MACE-MPA-0+D3(BJ) (machine-learned potential) predicts that trigonal platinum disulphide (P-3m1) (remark: doubtful: it relaxed to a cell whose proportions differ from the given one's by over 8%) has a shear modulus (Hill average) of 27.08 GPa, a Young's modulus (Hill average) of 69.01 GPa, an elastic constant C11 of 190.1 GPa, an elastic constant C12 of 77.07 GPa, an elastic constant C13 of 29.27 GPa and an elastic constant C33 of 26.63 GPa.